DFT-PBEsol run on Y3Sc3Al2N8 (R3m, No. 160) finished: GH = 123.1 GPa, polycrystalline Young's modulus (Hill) = 306.0 GPa, c11 = 361.6 GPa, c12 = 127.8 GPa, c13 = 97.53 GPa, c33 = 414.1 GPa